With PBEsol on rescaled r2SCAN geometries, we obtain for decohesion at a (001) layer of nickel atoms substituting for molybdenum in moly disilicide (space group No. 139) (C11b structure, 2.44 Ni per nm² or 1 per 4 primitive cells of the plane, charge-neutral cell, cleaved between atomic planes 1.33 Å apart, Si-terminated on both sides) (remark: not checked against measurements) a change in the rigid work of separation per Ni atom (from the pure crystal's) of -1.61 eV, a peak traction (in rigid separation, estimated at r2SCAN's peak opening) of 32.2 GPa and a relative change in the peak traction (from the pure crystal's, estimated at r2SCAN's peak opening) of -10.3 %.